Simulation summary

We ran r²SCAN on NiTi2Zr3Sb3 in P63/mcm and found that its E_form is -0.72 eV atom⁻¹.
We ran r²SCAN on ordered K0.5Na0.5LaVO4 in P4mm and found that its average volume per atom is 13.4 Å³ per atom.
We ran r2SCAN+rVV10 on calcium ferrite-type CaAl2O4 and found that its net spin moment is 0.00 μB per atom.
We ran HSE06 on La2O3 (lanthanum oxide) in P63mc and found that its calculated energy gap is 5.20 eV. When La2O3 (P-3m1) is measured, the band gap is 6.0 eV (indirect, approximate).
We ran r²SCAN on SrLa3Mn2Ta2O12 in P1 and found that its shear elastic modulus is 61 GPa and its modulus of elasticity is 163 GPa.
We ran HSEsol on PbBaSe2 in C2/c and found that its E_form is -1.44 eV atom⁻¹.
We ran r²SCAN on a (001)-oriented CaFe2O4-type La2BaO4 surface and found that its surface energy γ is 0.66 J m-2.
When Zr3ScC2 in P-3m1 is calculated with r²SCAN, the average volume per atom is 17.4 Å³ per atom.
When O vacancy in LiZn2BO4 in I-42m is calculated with r2SCAN, against HSE06's band edges, the EC − ED of the O vacancy is 2.28 eV and the distance of the deepest charge transition level from the closer band edge is 2.37 eV.
We ran r²SCAN on D024 Pd3Th (species: H2O O2) and found that its −ΔE_rxn for H2O uptake is 2.28 eV per molecule, its H2O uptake by weight in the first reaction step is 1.6 %, its −ΔE_rxn for O2 uptake is 9.55 eV per molecule and its O2 uptake by weight in the first reaction step is 1.5 %.
When Fe3Mn4MgLa7O24 in R3 is calculated with HSE06, the E_form is -2.66 eV atom⁻¹.
When Sr4Ru2O9 in P321 is calculated with r²SCAN, the net spin moment is 0.00 μB per atom.
When Ge34Sb5 in P-1 is calculated with r2SCAN+rVV10, the E_form is 0.07 eV atom⁻¹.
We ran r2SCAN+rVV10 on SnHgK2S4 in I-42m and found that its E_form is -0.90 eV atom⁻¹.
When a (100)-oriented Cu4ThLi surface in F-43m is calculated with r²SCAN, the surface energy γ is 1.28 J m-2.
When a neutral O vacancy defect (VO) in In2La2BaO7 in P42/mnm (O-rich) is calculated with HSE06, the formation enthalpy is 3.96 eV.